DFT results

Au2ZnAl2 (010) in Pmmn (6.5 Å slab) was studied in r²SCAN+D3(BJ), where its electron work function equals 4.54 eV.